Q: What does r²SCAN+rVV10 give for a neutral Li interstitial defect (Li(i)) in Cu2MnSe4Si [I-42m, No. 121] (32-atom cell, from the pure elements)?
A: The defect formation energy is -0.02 eV.

Task: estimate the PBEsol result for a neutral missing Pd atom (v(Pd)) (next to 2 Fe and 10 Pd) in FePd7 [I4/mmm, No. 139] (32-atom cell, Fe-rich).
Answer: defect formation energy 1.55 eV

Q: What does PBEsol give for a neutral missing O atom (v(O)) in AlBaOSr2 [Pmmm, No. 47] (30-atom cell, from the pure elements)?
A: The defect formation energy is 6.17 eV.

Task: estimate the r²SCAN+D4 result for a neutral Si vacancy (site 2 of 2) in MgBeSi2As4 [I-4] (64-atom cell, from the pure elements).
Answer: defect formation energy 4.06 eV

Q: What does SevenNet-l3i5 (machine-learned potential) give for a neutral Sn vacancy in Ca2ZnSn [P4/mmm] (32-atom cell, from the pure elements)?
A: The defect formation energy is 1.26 eV.

Task: estimate the HSE06 result for a neutral Pd vacancy (next to 8 Pd and 4 Ti) in Ti2Pd5 [P-1] (28-atom cell, Pd-rich) (remark: doubtful: it includes the strain energy of another functional's geometry).
Answer: defect formation energy 2.22 eV

Task: estimate the HSE06 result for a neutral missing Ga atom (v(Ga)) (next to 2 As and 2 Sb) in As4Ga3In2Sb [Cm, No. 8] (30-atom cell, from the pure elements) (remark: doubtful).
Answer: defect formation energy 3.49 eV

Q: What does PBEsol give for a neutral Sc vacancy (site 3 of 6) in MgSc3N [P1] (30-atom cell, from the pure elements)?
A: The defect formation energy is 1.58 eV.

Task: estimate the PET-OMat-S (machine-learned potential) result for a neutral B interstitial defect (B(i)) in CaLa3Pd12 [P4/mmm, No. 123] (32-atom cell, from the pure elements).
Answer: defect formation energy -0.95 eV

Q: What does OFR2 give for a neutral H interstitial in K2UF6 [P-62m] (27-atom cell, from the pure elements) (remark: doubtful: it includes the strain energy of another functional's geometry)?
A: The defect formation energy is 1.61 eV.

Task: estimate the WC result for a neutral Ta interstitial in YTaGe [I4/mmm] (30-atom cell, from the pure elements) (remark: doubtful: it includes the strain energy of another functional's geometry).
Answer: defect formation energy 4.22 eV

Q: What does HSE06 give for a neutral Pt-on-Te antisite (Pt(Te)) in PtTe2Ti6 [P-62m, No. 189] (27-atom cell, from the pure elements) (remark: doubtful: it includes the strain energy of another functional's geometry)?
A: The defect formation energy is 0.16 eV.

Q: What does r2SCAN give for a neutral missing Lu atom (Va(Lu)) in LuNOV [P4/mmm, No. 123] (32-atom cell, from the pure elements) (remark: doubtful: two programs disagree under PBEsol)?
A: The defect formation energy is 6.84 eV.

Q: What does MS-PBEl give for a neutral Sb vacancy in Mg4SnSb [P4/mmm] (48-atom cell, from the pure elements) (remark: doubtful: it includes the strain energy of another functional's geometry)?
A: The defect formation energy is 1.07 eV.

Task: estimate the PBEsol result for a neutral Al-on-Sc antisite (Al(Sc)) in AlGaN4Sc2 [C2/m, No. 12] (32-atom cell, from the pure elements).
Answer: defect formation energy 1.62 eV

Q: What does r²SCAN+D3(BJ) give for a neutral missing N atom (v(N)) in HfNZr2 [Cmc21, No. 36] (32-atom cell, from the pure elements) (remark: doubtful: it includes the strain energy of another functional's geometry)?
A: The defect formation energy is 4.32 eV.